Calculated properties

cubic MnFe2Si (No. 225) by hybrid DFT (HSE06) (remark: doubtful; without LO-TO splitting) => highest phonon wavenumber at q = 0 (without LO–TO splitting) 519 cm^-1
tetragonal In3P2As (No. 115) by PET-OMat-S (machine-learned potential) (remark: without LO-TO splitting) => highest phonon wavenumber at q = 0 (without LO–TO splitting) 307 cm^-1